Computed values

amorphous InGaZnO4 of low density (4.75 g/cm³), Ga atom (neighbours O at 1.82, 1.83 and 1.91 Å; nearest metal Zn at 2.96 Å; 1.91 Å from the defect) with the most spin in its sphere at an O vacancy (charge +1; the missing O was bonded to 1 In, 2 Ga and 1 Zn; nearest metals Ga at 1.9 Å, Ga at 2.1 Å, In at 2.3 Å, Zn at 2.5 Å and Ga at 2.9 Å); r²SCAN (remark: a learned potential made the glass; this form is never the stable one in HSE06); net s spin on the atom (in its PAW sphere) 0.118 electrons; net p spin on the atom (in its PAW sphere) 0.099 electrons; net d spin on the atom (in its PAW sphere) 0.003 electrons